CH2C(O)CHCHCHCH adsorbed on Pt(111) was studied in r2SCAN+rVV10//rev-vdW-DF2 (remark: the same calculation in rev-vdW-DF2 missed its lab check), where its formation energy referenced to gas-phase CH4, H2O and H2 equals 6.09 eV.
interstitial O near the interface of amorphous Al2O3 on amorphous InGa3Zn2O8 (2.2 Å into the amorphous InGa3Zn2O8 from interface 1, bonded to 1 Al + 1 In + 1 Zn at charge +2, bonded to 2 Al + 1 Ga + 1 Zn at charge -2, Fermi level at the VBM of amorphous InGa3Zn2O8, against O2 molecules) was studied in HISS (remark: one site in one model; includes a wider rearrangement of the stack; not converged with the cell's size; not checked against measurements), where its defect formation energy E_f for q = 0 equals 0.39 eV.
SiH3SiH2 adsorbed on Si-terminated NiSi2(111) precovered with 9.5 Cl per nm² (1.15 nm² cell) was studied in r2SCAN+rVV10//rev-vdW-DF2 (remark: the same calculation in rev-vdW-DF2 missed its lab check on clean surfaces; the surface itself rearranges; the layer rearranges into a higher form than its reference, and a lower one may exist), where its reaction energy of formation from gaseous SiH4 and gaseous H2 equals 0.59 eV and its change in E_ads with respect to the pristine surface (positive = less strongly bound) equals 1.39 eV.
Within rev-vdW-DF2, atomic H adsorbed on Si-terminated C54-TiSi2(111) precovered with 17.6 H per nm² (1.36 nm² cell) (remark: this method missed its lab check on clean surfaces; the surface itself rearranges; the layer has a lower arrangement that the search missed; the search may have missed a lower arrangement of the layer; may include a further rebuilding of the surface) is found to have a formation energy relative to H2(g) of -0.23 eV and a change in E_ads with respect to the pristine surface (positive = less strongly bound) of 0.03 eV.
Within optB88-vdW//rev-vdW-DF2, SiBrI2* on tetragonal MoSi2(110) (Mo/Si termination) (remark: the same calculation in rev-vdW-DF2 missed its lab check; some starts fell apart, so it may be short-lived) is found to have a formation energy referenced to gas-phase HBr, SiH4, HI and H2 of -4.97 eV.
Al(N(CH3)2)Cl adsorbed on Al/Cu-terminated θ-CuAl2(101) was studied in rev-vdW-DF2 (remark: this method missed its lab check), where its formation energy w.r.t. Al(s) + CH4(g) + NH3(g) + HCl(g) + H2(g) equals -0.96 eV.
Within r2SCAN+rVV10//rev-vdW-DF2, HCOO adsorbed on the Rh(111) surface precovered with 3.0 × 10^14 PF3/cm² (1.01 nm² surface supercell) (remark: the same calculation in rev-vdW-DF2 missed its lab check on clean surfaces; the slab's lower magnetic state isn't used) is found to have a formation energy referenced to gas-phase H2O, CH4 and H2 of 1.10 eV and a change in E_ads with respect to the pristine surface (positive = less strongly bound) of -0.06 eV.
Within RPBE//rev-vdW-DF2, CHOH adsorbed on Ir(211) precovered with 1.6 acac per nm² (1.82 nm² cell, acac: acetylacetonate) (remark: the same calculation in rev-vdW-DF2 missed its lab check on clean surfaces; the layer has a lower arrangement that the search missed; the search may have missed a lower arrangement of the layer) is found to have a formation energy referenced to gas-phase CH4, H2O and H2 of 1.13 eV.
AlH(CH3)(ads) on (Al,Ir)-terminated IrAl(110) with Cl preadsorbed at 7.8 nm⁻² (1.02 nm² surface supercell) was studied in RPBE//rev-vdW-DF2 (remark: the same calculation in rev-vdW-DF2 missed its lab check on clean surfaces; the layer rearranges into a higher form than its reference, and a lower one may exist), where its formation energy using bulk aluminum and the gas-phase CH4 molecule as references equals -0.92 eV.
O_i in the interfacial region of SiO2 on Si(110) (0.9 Å into the amorphous SiO2 from interface 2, bonded to 2 Si at charge 0, Fermi level at the VBM of Si, against O2 molecules) was studied in HSE06 (remark: one site in one model; the defect moves or rebonds away from this site; not checked against measurements), where its defect formation energy E_f for q = 0 equals -3.63 eV.
Within r2SCAN, indium on the hafnium site near the interface of a-HfO2 on a-InGaZn4O7 (a-HfO2 side of interface 2, 1.1 Å in, bonded to 6 O, EF = E_VBM of amorphous InGaZn4O7, against elemental tetragonal In and hcp Hf) (remark: one site in one model; not converged with the cell's size; not checked against measurements) is found to have a defect formation energy E_f for q = -1 of 7.85 eV.
HCO adsorbed on Si-terminated HfSi(210) (axes b < c < a) was studied in r2SCAN+rVV10//rev-vdW-DF2 (remark: the same calculation in rev-vdW-DF2 missed its lab check), where its formation energy referenced to gas-phase CH4, H2O and H2 equals 1.05 eV.